First-principles data

r²SCAN gives In4PdZr5 [P4/mmm, no. 123] a C11 of 160 GPa, a C12 of 69.2 GPa, a C13 of 85.2 GPa, a C33 of 154 GPa, a C44 of 74.9 GPa and a C66 of 38.5 GPa.
r²SCAN gives GaLiSeS [Cc, no. 9] a C11 of 69.1 GPa, a C12 of 21.2 GPa, a C13 of 38.4 GPa, a C22 of 69.0 GPa, a C23 of 38.6 GPa and a C33 of 62.3 GPa.
r²SCAN+U gives CaSc2VO6 [P1] a C11 of 300 GPa, a C12 of 145 GPa, a C13 of 106 GPa, a C22 of 273 GPa, a C23 of 103 GPa and a C33 of 244 GPa.
r²SCAN predicts that InFe8Ti3 [R3m, no. 160] has a C11 of 264 GPa, a C12 of 82.9 GPa, a C13 of 71.2 GPa, a C33 of 274 GPa, a C44 of 76.8 GPa and a C14 of -16.3 GPa.